First-principles data

[r2SCAN+rVV10] La2Hf2O7 (amorphous), reaction La-O + HF → La-F + H-O of one molecule with one La-O bond, reacting bond 2.28 Å, picked for a low product, attacked La CN(O) = 7, leaving O CN(La) = 3, angles to the bond 91°/147°, in the product (remark: a learned potential made the glass; other bonds change too; the molecule falls apart with no barrier): interatomic distance from the attacked La center to the leaving-group O = 2.82 Å, distance of the molecule's fluorine atom from the attacked lanthanum atom = 2.39 Å, separation of the migrating hydrogen from the molecule-derived fluorine = 2.39 Å, O(leaving)–H(transferred) distance = 0.98 Å